Computed values

S on As's site next to a vacancy of Ga in zinc-blende GaAs [F-43m] (charge -1, spin 1/2, about Cs symmetry, nucleus: As with 4 Ga at 2.45 to 2.47 Å, 4.17 Å from the atom with the most spin, mean of 2 alike) was studied in DD-PBE0 on HSE06 geometries (remark: the isotropic part lacks core polarization), where its ⁷⁵As isotropic hfcc equals 5.59 MHz and its b(⁷⁵As) (anisotropic hf term, A∥ = a + 2b) equals 8.79 MHz. Within PBEsol, the band of the symmetric N-C stretch of CH3 bonded to N (one mode per cell) at the reacting site after the step SiMe3(NMe2) → SiMe3* + NMe2* on clean (110) surface of copper (1.1 nm² per periodic cell) (remark: such values missed their lab check in r2SCAN+rVV10; the product may have lower forms) is found to have a harmonic frequency ω of 934 1/cm. An O atom (bonded to 1 In, 1 Ga and 2 Zn; 3.47 Å from the defect) (the lower in shift of 2 such) at an O vacancy with one H 3.6 Å away (charge -1; as H on metal; the missing O was bonded to 4 Zn; the metals nearest to the vacant site are Zn at 1.6 Å, In at 1.6 Å, Zn at 1.9 Å, Zn at 3.3 Å and Zn at 3.5 Å) in amorphous InGaZnO_x (In/Ga/Zn molar ratio 1/3/6) was studied in r2SCAN (remark: not checked against measurements; a learned potential made the glass; metals trap two of the electrons, and in HSE06 such forms are almost never as stable as charge +1; without the cell's charged background, about 0.2 eV higher per unit of positive charge; with the core hole its sign may differ), where its initial-state O 1s core-level shift (CLS) from the mean O binding energy in the defect-free film equals 0.23 eV and its O 1s binding energy shift in the initial-state approximation, relative to the same atom without the defect equals 0.12 eV. An H atom (of a hydroxyl; nearest O at 0.980 and 1.92 Å; its O has In at 2.23 Å (which has 5 O), In at 2.31 Å (5 O), In at 2.38 Å (5 O)) at interstitial H (charge +1; as a hydroxyl; nearest metals In at 2.6 Å, In at 2.7 Å, In at 2.8 Å, In at 2.9 Å and In at 2.9 Å) in In2O3 with an amorphous structure was studied in HSE06 on r2SCAN geometries (remark: such values missed their lab check, which had only other elements; a learned potential made the glass), where its C_Q (e²qQ/h) of ²H equals 0.248 MHz and its EFG asymmetry parameter η equals 0.07.